First-principles data

Ga dangling bond with two As and one O back-bond near the Al2O3/cation-terminated In0.5Ga0.5As(001) interface, 0.5 Å into the In0.5Ga0.5As from interface 1, the upper cation-terminated (001) face of In0.5Ga0.5As against Al2O3, total charge 0, reaction: among the atoms of Ga• + HCl, a step that breaks As-In, In-O, O-Al and Cl-H and forms In-O, In-Cl, Ga-H and Al-O by HISS (remark: one path at one site in one model; the reactants have a lower arrangement; not checked against measurements) → energy of the initial state relative to the neutral dangling bond alone and HCl in the gas 0.18 eV